According to HSE06 on r²SCAN geometries, β-Ga<sub>2</sub>O<sub>3</sub> (space group C2/m) doped with 3.2×10²¹ cm⁻³ Zr (8.33% substitution on the Ga sublattice) (ordered neutral dopants, site CN = 6 (O neighbors), undoped-host lattice (r2SCAN), w/o SOC) (remark: this method missed its lab check; the Fermi level is uncertain) has an E<sub>F</sub> − E<sub>V</sub> of 5.981 eV and a shift of the absorption edge to higher energy of 1.855 eV.

At the ωB97M-V//ωB97X-D3(BJ) level, the gas-phase dissociation SiCl3(StBu)⁻ (in loosely held pieces) → SiCl3 + StBu⁻ (remark: not checked against measurements) shows a dissociation energy at 0 K of 2.85 eV.

At the harmonic transition-state theory on r²SCAN+rVV10//rev-vdW-DF2 level, the reaction acac* → CH3C(O)CHC(CH2)O* + H* on Ni/Si-terminated NiSi(010) (axes b < a < c) (acac: acetylacetonate) (remark: the same calculation in rev-vdW-DF2 missed its lab check on barriers) shows a log10(k<sub>f</sub>/s⁻¹) at 200 °C of 1.7, a log10(k<sub>f</sub>/s⁻¹) at 300 °C of 3.6, a log10(k<sub>f</sub>/s⁻¹) at 400 °C of 5.0 and a 300 °C reverse rate constant per site at unit coverages, log10(k/s⁻¹) of 1.9.

At the PBEsol + non-self-consistent spin-orbit coupling on rescaled r²SCAN geometries level, a suspended (11-20)-oriented film, 1.78 nm in thickness, of hexagonal Os in P6<sub>3</sub>/mmc (13 monolayers, 300 K, transport along [0001]) (remark: not checked against measurements; the relaxation wasn't fully converged; functionals differ widely on its moments) shows a ballistic conductance per unit width of 17.7 G₀/nm, a ballistic conductance per unit area of 0.771 ×10¹⁵ S/m², a Sharvin conductance per unit area relative to the bulk value of 0.553 and a relative conductivity σ/σ<sub>bulk</sub> (constant-τ approximation, same τ for both) of 0.284.

At the r²SCAN+rVV10 level, BF<sub>3</sub> on the pristine bixbyite Y<sub>2</sub>O<sub>3</sub> (111) surface (undissociated, 0.52 molecules/nm²) shows a deformation energy of the surface of 0.53 eV, an adsorbate preparation energy of 2.55 eV, an interaction energy of the deformed adsorbate and surface of -6.02 eV, a non-local van der Waals contribution to the adsorption energy of -0.19 eV, a ΔZPE of adsorption of 0.02 eV and a highest harmonic vibrational frequency of the adsorbate of 1237 cm-1.

According to ωB97M-V//ωB97X-D3(BJ), dissociative electron attachment to gas-phase SiF<sub>3</sub>(O<sub>2</sub>CH) forming O<sub>2</sub>CH⁻ and SiF<sub>3</sub> (remark: not checked against measurements) has a thermochemical reaction threshold ΔE(0 K) of 2.01 eV.

At the CCSD(T)//ωB97X-D3(BJ) level, the gas-phase dissociative electron attachment e⁻ + NbBr3 → NbBr2 + Br⁻ (remark: not checked against measurements) shows a thermochemical reaction threshold ΔE(0 K) of 0.35 eV.

According to RPBE//r²SCAN+rVV10, the reaction Al* + 3 F* + 2 Hhfac(g) → AlF(hfac)2(g) + 2 HF(g) at the added Al atom (originally bonded to 5 F) on AlF<sub>3</sub>/α-AlF<sub>3</sub>(01-12) with one AlF<sub>3</sub> unit added (surface unit cell of 1.92 nm²) (remark: r2SCAN+rVV10 missed its lab check on which materials etch) has an overall reaction energy per removed atom of 1.35 eV.

According to r²SCAN+rVV10, wurtzite Al0.75Sc0.25N with B on 8.33% of the cation sites ((0001) film at -3% biaxial strain, one quasi-random Al32Sc12B4N48 cell) has a cell volume normalized per cation site of 21.33 Å3, a ratio of the c to the a lattice parameter of 1.638, a mean internal coordinate u of 0.3736 and a (σ<sub>xx</sub> + σ<sub>yy</sub>)/2 with z along the plane normal, tensile positive of -10.7 GPa.

According to r²SCAN+rVV10//rev-vdW-DF2, SiHCl<sub>3</sub>* → SiCl<sub>3</sub>* + H* on the Si-terminated tetragonal MoSi<sub>2</sub>(112) surface (remark: the same calculation in rev-vdW-DF2 missed its lab check) has a forward activation barrier from the adsorbed reactant of 0.59 eV and a transition-state energy relative to the gas-phase reactant of 0.18 eV.

At the r²SCAN+rVV10 level, a C atom (in a molecule with no bond to the surface; bonded to 3 H and C) of intact adsorbed EtOH on α-Al<sub>2</sub>O<sub>3</sub> (0001) (hydroxylated, bridging OH: 15.3 nm⁻²) (surface coverage 0.73 nm⁻²) shows a carbon–hydrogen bond length of 1.09 Å, a r(C-C) of 1.52 Å and a z − z(top heavy atom of the adsorbate-free surface) of 3.3 Å.

At the ωB97X-D3(BJ) level, the pre-reaction complex of the gas-phase reaction HfCl<sub>4</sub> + C<sub>6</sub>H<sub>5</sub>OH → Hf(OC<sub>6</sub>H<sub>5</sub>)Cl<sub>3</sub> + HCl (singlet; second reactant: a molecular model of a phenolic hydroxyl; surface modeled: an oxidised carbon mask, or a resist) shows a r_Hf–Cl (bond cleaved in the reaction) of 2.37 Å, a Mayer bond order of the Hf–Cl bond broken in the reaction of 0.99, a r_H–O (bond cleaved in the reaction) of 0.97 Å, a Mayer bond order of the H–O bond broken in the reaction of 0.92, a hafnium–oxygen distance for the bond that the reaction forms of 2.35 Å and a Hf-O Mayer bond order (bond formed by the reaction) of 0.29.

According to rev-vdW-DF2//r²SCAN+rVV10, the reaction O-H* + Ru(cymene)(chd) → O-Ru(chd)(cymene·H)* (Ru(cymene)(chd) = (1,3-cyclohexadiene)(p-cymene)ruthenium) at a full inhibitor layer of bis(dimethylamino)dimethylsilane (bound by SiMe2(NMe2)2 + H* → SiC4H12N* + C2H7N; 2.1 per nm²), less one molecule per cell, on amorphous SiO<sub>2</sub> with 4.1 OH/nm² (1.45 nm² surface unit cell) (remark: not checked against measurements; one patch of a glass that a learned potential made; the reference layer relaxed to a lower form; the slab has a lower form) has an energy of the transition state with respect to the separated reactants of 1.07 eV, an activation energy from the adsorbed state of 1.92 eV, a TS energy on the inhibited surface relative to that on the uninhibited surface, each at its best site of 0.80 eV and a final-state energy with products adsorbed, relative to reactants at infinite separation of 0.40 eV.

According to RPBE//rev-vdW-DF2, the reaction H2* → 2 H* on Si-terminated CoSi2(111) precovered with 2.0 Co(Cp) per nm² (1.49 nm² surface supercell) (remark: not checked against measurements) has a reaction energy for separately adsorbed reactants and products of -0.27 eV.

According to B2GP-PLYP-D3(BJ)//ωB97X-D3(BJ), the gas-phase dissociative electron attachment e⁻ + InMe2(NMe2) → InMe(NMe2) + CH3⁻ (remark: not checked against measurements) has a thermochemical reaction threshold ΔE(0 K) of 2.71 eV.

At the LAK ΔSCF on r²SCAN geometries level, a Zn atom (neighbours O at 1.91, 1.95 and 2.00 Å; H at 1.69 Å; nearest metal Zn at 3.02 Å; 1.69 Å from the defect) at an O vacancy holding one H (charge -1; as H on metal; the missing O was bonded to 2 In and 2 Zn; nearest metals Zn at 1.7 Å, Zn at 1.9 Å, In at 2.7 Å, In at 2.7 Å and Ga at 3.2 Å) in amorphous InGaZnO<sub>4</sub> quenched at 270 K/ps (remark: not checked against measurements; a learned potential made the glass; metals trap two of the electrons, and in HSE06 such forms are almost never as stable as charge +1; includes a lasting rearrangement of the glass; without the cell's charged background, about 0.2 eV higher per unit of positive charge) shows a Zn 2p core-level shift (CLS) from the mean Zn binding energy in the pristine film of 0.03 eV.

At the PBEsol ΔSCF on r²SCAN+rVV10 geometries level, a C atom (in C2H6N; bonded to 3 H and N; one of 2 alike) of the adsorbed product of the step HfCp(NMe2)3 → Hf(C5H5)(NMe2)2* + NMe2* on clean m-HfO<sub>2</sub>(-111) (surface coverage 0.76 nm⁻²) (remark: not checked against measurements; the product may have lower forms) shows a C 1s binding energy shift vs. C bound to 3 H and N in HfCp(NMe2)3 vapor of -0.78 eV.

At the ωB97M-V//PBE0-D3(BJ) level, the gas-phase reaction Sc(acac)3 + H2O → Sc(OH)(acac)2 + Hacac (acac: acetylacetonato) (remark: not checked against measurements) shows a 298 K reaction enthalpy of 85.7 kJ/mol, a ΔG<sub>rxn</sub> at 298 K and 1 bar of 66 kJ/mol, a ΔG<sub>rxn</sub> at 500 K and 1 bar of 51 kJ/mol and a ΔG<sub>rxn</sub> at 700 K and 1 bar of 37 kJ/mol.

According to HSE06 (relaxed in HSE06), interstitial F in amorphous Ga-Zn oxide (Ga:Zn = 1:1) (at a site where it rests at charge -1 as a fluoride ion, with F bonded to Ga at 1.89 Å, Zn at 2.07 Å, Fermi level at the conduction band minimum, against ½F2) (remark: a learned potential made the glass; not checked against measurements; one site in one model) has a formation energy at charge -1 of -3.45 eV.

At the r²SCAN ΔSCF on r²SCAN+rVV10 geometries level, a surface Cu atom (bonded to 9 Cu, and to C of the adsorbate; 0.1 Å above the adsorbate-free surface's top heavy atom; one of 3 alike) beside reacted tricarbonyl(1,3-cyclohexadiene)ruthenium (split into C8H8O2Ru (on Cu) and CO (on Cu)) on bare Cu(111) (coverage 1.14 per nm²) (remark: its lab check passed, but had no case like this; other products may be lower) shows a Cu 2p3/2 core-electron binding energy (CEBE) from E<sub>F</sub> on a scale anchored to one measured line of 933.01 eV, a Cu 2p3/2 binding energy shift relative to the substrate peak of 0.21 eV, a ΔBE_initial(Cu 2p3/2) vs. substrate peak of 0.28 eV and a final-state contribution to the Cu 2p3/2 core-level shift relative to the substrate peak of -0.07 eV.

At the a collision-limit estimate on ωB97M(2)//PBE0-D3(BJ) level, the gas-phase reaction SnCl3(OSiH3) → SnCl2(OSiH3) + Cl (remark: not checked against measurements) shows a log10 of the upper limit to the high-pressure-limit rate constant (s⁻¹) at 200 °C of -22.0, a log10 of the upper limit to the high-pressure-limit rate constant (s⁻¹) at 300 °C of -15.2 and a log10 of the upper limit to the high-pressure-limit rate constant (s⁻¹) at 400 °C of -10.4.

At the HSE06 level, a defect pair of N at the O position and N at the O position in bixbyite In<sub>2</sub>O<sub>3</sub> in Ia-3 (lowest formation energy configuration for each q) (remark: the supercell may bias an open shell's anisotropy; not checked against measurements) shows a lowest (most negative or least positive) strain derivative of the formation energy among defect orientations, (001) biaxial tension, charge state +2, Fermi level at the valence band maximum of -143 meV/%, a largest (most positive) strain derivative of the formation energy among defect orientations, (001) biaxial tension, charge state +2, Fermi level at the valence band maximum of 21 meV/%, a lowest slope of formation energy vs. tensile strain among defect orientations, uniaxial stress along [110], charge +2, Fermi level at the valence band maximum of -48 meV/% and a maximum strain derivative of the defect formation energy over orientations, uniaxial tension along [110], charge state +2, Fermi level at the VBM of 38 meV/%.

According to ωB97M-V//ωB97X-D3(BJ), the gas-phase dissociation SbH2(OMe) → SbH(OMe) + H (remark: not checked against measurements) has a dissociation energy at 0 K of 2.73 eV.

According to PBEsol, ZrO<sub>2</sub> + 3.12 at.% Mg (cation basis), orthorhombic Pbca, antipolar, with 1.56% of O sites empty to balance the dopant charge (epitaxial constraint: polar phase (111), biaxial strain +3%, orientation of lowest energy for this phase, 1 SQS, Zr<sub>31</sub>MgO<sub>63</sub>) (remark: not checked against measurements) has a minimum pseudocubic lattice parameter of 5.101 Å, a b<sub>pc</sub> (a<sub>pc</sub> ≤ b<sub>pc</sub> ≤ c<sub>pc</sub>) of 5.132 Å and a longest pseudocubic axis of 5.316 Å.

According to HSE06, interstitial In in HfZrO4 in Pc (an ordered alloy, in the lowest form on its migration path) (remark: a rival form or path lies close; not checked against measurements) has a relaxation volume in charge state +1 with the Fermi level at the valence band maximum of 20.5 Å3 and a relaxation volume in charge state +1 with the Fermi level at the conduction band minimum of 22.3 Å3.

At the harmonic transition-state theory on r²SCAN+rVV10//rev-vdW-DF2 level, the CH<sub>3</sub>NCH* ⟶ CH<sub>3</sub>NC* + H* dissociation on the mixed Ru/Si-terminated (110) facet of RuSi (CsCl type) (remark: the same calculation in rev-vdW-DF2 missed its lab check on barriers) shows a log10(k<sub>f</sub>/s⁻¹) at 200 °C of 4.5, a log10(k<sub>f</sub>/s⁻¹) at 300 °C of 6.0, a log10(k<sub>f</sub>/s⁻¹) at 400 °C of 7.0 and a 300 °C reverse rate constant per site at unit coverages, log10(k/s⁻¹) of 3.7.

At the RPBE level, substitutional O (O_Pd) in the off-centre configuration in cubic intermetallic PdAl in P2<sub>1</sub>3 (remark: not checked against measurements) shows an E<sub>f</sub> − E<sub>f</sub>,min for O sites, Pd-rich limit bounded by zero native defect formation energy of 0.58 eV, an E<sub>f</sub> − E<sub>f</sub>,min for O sites, Al-rich limit bounded by zero native defect formation energy of 0.00 eV and an E<sub>f</sub> − E<sub>f</sub>,min for O sites at mid-range chemical potentials of 0.00 eV.

At the PBEsol + Boltzmann transport level, orthorhombic vanadium boride V<sub>2</sub>B<sub>3</sub> in Cmcm (remark: the same calculation in r2SCAN missed its lab check) shows a λ<sub>a</sub> at 295 K, electron mean free path from (ρλ)_a/ρ<sub>ph</sub>,a of 9.15 nm, a phonon-limited electron mean free path at 295 K along the b axis, calculated as ρλ divided by the phonon-limited resistivity of 8.90 nm, a c-axis electron mean free path at 295 K, ρλ/ρ<sub>ph</sub> of 8.73 nm, a current-weighted electron mean free path along the a axis at 295 K of 10.1 nm, a current-weighted average electronic mean free path in the b direction at 295 K of 9.78 nm and an electron mean free path along [001], weighted by contribution to the current, at 295 K of 9.82 nm.

At the transition-state theory on optB88-vdW//r²SCAN+rVV10 level, MoO2Cl2 adsorbed on a full inhibitor layer of bis(dimethylamino)dimethylsilane (bound by SiMe2(NMe2)2 → SiC6H17N2* + ½ H2; 1.2 per nm²), less one molecule per cell, on bare (111) face of platinum (1.67 nm² surface unit cell) (remark: not checked against measurements; with estimated vibrations) shows an activation energy for molecular desorption from the Arrhenius equation at 400 °C of 1.02 eV, a log10 of the molecular desorption rate constant in s⁻¹ at 250 °C of 7.5, a log10 of the molecular desorption rate constant in s⁻¹ at 400 °C of 9.7 and a log10 of the molecular desorption rate constant in s⁻¹ at 550 °C of 11.1.

At the harmonic transition-state theory on r²SCAN+rVV10//rev-vdW-DF2 level, the CH<sub>3</sub>CH<sub>2</sub>C(O)CHCHCHCHCH* + O* → CH<sub>3</sub>CH<sub>2</sub>C(O)CHCHCCHCH* + OH* step on the (110) surface of Mo (remark: the same calculation in rev-vdW-DF2 missed its lab check on barriers) shows a lg(k<sub>f</sub>/s⁻¹) at 200 °C, site-normalised, unit coverages of -2.4, a lg(k<sub>f</sub>/s⁻¹) at 300 °C, site-normalised, unit coverages of 0.3, a lg(k<sub>f</sub>/s⁻¹) at 400 °C, site-normalised, unit coverages of 2.2 and a 300 °C reverse rate constant per site at unit coverages, log10(k/s⁻¹) of 5.6.

At the binary-encounter-Bethe (BEB) theory on Hartree-Fock orbitals with an ωB97M-V threshold level, gaseous Hf(NH2)(NMe2) (name: amido(dimethylamido)hafnium) (remark: not checked against measurements; Hartree-Fock's electronic state may differ from DFT's) shows a rate coefficient for ionization by electron impact (Maxwell–Boltzmann distribution, k_BT_e = 2 eV) of 2.4e-15 m³/s, a rate coefficient for ionization by electron impact (Maxwell–Boltzmann distribution, k_BT_e = 3 eV) of 1e-14 m³/s, a rate coefficient for ionization by electron impact (Maxwell–Boltzmann distribution, k_BT_e = 5 eV) of 3.9e-14 m³/s and a rate coefficient for ionization by electron impact (Maxwell–Boltzmann distribution, k_BT_e = 10 eV) of 1.4e-13 m³/s.

According to RPBE//rev-vdW-DF2, SiHOC(CF<sub>3</sub>)(CHC(CF<sub>3</sub>)(O))_ad → hfac_ad + SiH_ad at the iridium (111) surface (hfac: hexafluoroacetylacetonate) has a forward activation barrier from the adsorbed reactant of 0.35 eV.